According to r²SCAN+rVV10, Fe incorporated on the Co sublattice (Fe(Co)) (3-fold site) in CoAg in P-3m1 (6.25% Fe doping) (remark: doubtful: differences from other cells or methods may come from unequal k-meshes, smearings or other settings) has a spin polarisation near the Fermi level of -52.20 % and a net magnetic moment of the simulation cell (spin only) of 31.33 μB.
According to PBEsol, the CsCuCoS2(100) surface in I-4m2 (film 7.7 angstroms in thickness) (remark: doubtful) has a spin polarisation near the Fermi level of -32.73 %.